According to PBE+U, Cd3CoC4O12 (R-3) has an atomic volume of 11.4 A^3/atom.
At the PET-OMAD-S (machine-learned potential) level, GaAl2Sb3 (P3m1) (+1.2% strain applied along the [0001] axis) (remark: without LO-TO splitting) shows a highest-frequency Γ mode without LO–TO splitting of 315 1/cm.
According to GFN1-xTB (tight binding), TaNbW2S8 (P1) (remark: doubtful: the average over energy may be far from the value at the Fermi level itself, and can even change the other way) has a density of states N(E) averaged over approximately EF ± 0.4 eV of 0.596 states/eV per atom.
At the DFT-PBE level, ordered GaAs0.5Sb0.5 (P3m1) (remark: doubtful: it includes the strain energy of another functional's geometry) shows a ΔHf of -0.21 eV atom⁻¹.
According to MACE-MPA-0 (machine-learned potential), CrTaC2 (P4/mmm) has an elastic stiffness coefficient c44 of 127.5 GPa, a Poisson's ratio (Hill) of 0.277, a longitudinal acoustic velocity (polycrystalline average) of 6.805 km/s, an aggregate shear-wave velocity VS of 3.783 km/s and an elastic Debye temperature θD of 581.9 K.
According to GFN1-xTB (tight binding), gallium nitride (GaN) (P-6m2) has a ΔE relative to P63mc of 378.5 meV atom⁻¹.
According to PBE+D3(BJ), InAlS3 (Cm) (-3% uniaxial strain along [010], other dimensions held) has a mean nearest-neighbour distance of 2.394 angstrom, a smallest first-neighbour distance of indium of 2.453 angstrom and a largest In–ligand distance in the first coordination shell of 2.667 angstrom.
At the Stillinger-Weber (force field) level, ordered HgS0.8Se0.2 (R3m) (at 6 GPa) shows an atomic volume of 23.7 A^3/atom.